At the AM05 level, a 2D form of GaGe2SbS5 (remark: doubtful) shows an electron affinity of 4.49 eV. According to DFT (PBEsol), Zr4CP4 in I4/mmm (+0.75% biaxial strain in the (001) plane) has a volume of 23.7 Å³ per atom. At the DFT (PBEsol) level, D03 AlFe3 (at 5 GPa) shows a volume of 11.2 Å³ per atom. At the HSE06@PBE level, a 2D form of ordered W0.5Mo0.5Te2 (-2.4% biaxial strain in its plane) shows a theoretical smallest direct gap of 1.693 eV.